According to HSE06, B substituting for Si, plus added H, near the SiO$_{2}$/Si(001) interface in structural model 2 (d$_{int}$ = 0.6 Å (in a-SiO$_{2}$, from interface #1)) (remark: one site in one model; one charge is only metastable; this method missed its lab check) has a transition level above valence band of Si (+2/0) of -0.73 eV and a transition level above valence band of Si (+1/0) of -1.47 eV.
At the HISS level, a regular Si-Si bond decorated with 2 H near the Si(001)/Si$_{4}$O$_{5}$N$_{2}$ interface (d$_{int}$ = 0.1 Å (in a-Si$_{4}$O$_{5}$N$_{2}$, from interface #2)) (remark: one site in one model; a metastable level in HSE06; the passivant doesn't stay bonded at the defect; the defect moves or rebonds away from this site; includes a wider rearrangement of the stack; the same calculation in HSE06 missed its lab check) shows a transition level above valence band of Si (+2/+1) of 0.63 eV.
According to HISS, a near-interface P–H complex (P on the Si site) in HfO$_{2}$/Si(001) (distance from interface 1 8.5 Å, within Si, upper (001) face adjoining HfO$_{2}$) (remark: one site in one model; the passivant doesn't stay bonded at the defect; the same calculation in HSE06 missed its lab check) has a transition level above valence band of Si (+2/0) of 0.50 eV.
According to HISS, V_Si near the interface of HfO$_{2}$-capped SiO$_{2}$ on Si(110) (0.6 Å into the Si from interface 4, the lower (110) face of Si against SiO2, at a site bonded to 1 O + 3 Si) (remark: one site in one model; the defect moves or rebonds away from this site; includes a wider rearrangement of the stack; not converged with the cell's size; the same calculation in HSE06 missed its lab check) has a transition level above valence band of Si (+2/0) of 0.13 eV.
According to HSE06, a silicon vacancy close to the Si(001)/Si$_{2}$N$_{2}$O interface (9.0 Å into the Si from interface 2, Si coordination 4) (remark: one site in one model; the defect moves or rebonds away from this site; a broken-symmetry spin state; this method missed its lab check) has a transition level above valence band of Si (0/-1) of 0.63 eV, a transition level below conduction band of Si (0/-1) of 0.50 eV, a transition level above valence band of amorphous Si2N2O (0/-1) of 2.44 eV and a transition level below conduction band of amorphous Si2N2O (0/-1) of 2.57 eV.
According to HISS, a near-interface B–H complex (B on the Si site) in Si$_{3}$N$_{4}$/Si(001) (distance from interface 1 into the Si: 0.7 Å) (remark: one site in one model; one charge is only metastable; includes a wider rearrangement of the stack; the same calculation in HSE06 missed its lab check) has a transition level above valence band of Si (+2/0) of -0.18 eV, a transition level above valence band of Si (+1/0) of -0.41 eV, a transition level above valence band of Si (0/-1) of 1.75 eV, a transition level above valence band of Si (0/-2) of 1.63 eV and a transition level above valence band of Si (-1/-2) of 1.51 eV.
According to TASK, a silicon vacancy close to the Si(001)/Al$_{2}$O$_{3}$ interface (4.6 Å into the Si from interface 2, the lower (001) face of Si against Al2O3, at a site bonded to 4 Si) (remark: one site in one model; a nearby site is lower; a lower state of another sort isn't counted; not converged with the cell's size; the same calculation in HSE06 missed its lab check) has a transition level above valence band of Si (-1/-2) of 0.43 eV.